Simulation summary

When ordered NiGe<sub>0.5</sub>Si<sub>0.5</sub> [No. 4] is calculated with rev-vdW-DF2, the electronic DOS in a window of about ±0.2 eV centered on the Fermi energy is 0.386 states/eV per atom.
When BiNaO<sub>2</sub> [No. 166] is calculated with MACE-MPA-0 (machine-learned potential), the modulus of rigidity (Hill average) is 30.96 GPa, the VRH-averaged elastic modulus E is 79.40 GPa, the second-order elastic constant C<sub>11</sub> is 134.2 GPa, the second-order elastic constant C<sub>12</sub> is 53.54 GPa, the second-order elastic constant C<sub>13</sub> is 28.50 GPa and the second-order elastic constant C<sub>33</sub> is 82.35 GPa.